When CsTl2MnBr5 [I4/mcm, tetragonal] is calculated with r2SCAN+U+rVV10, the electron effective mass m* is 0.97 m₀.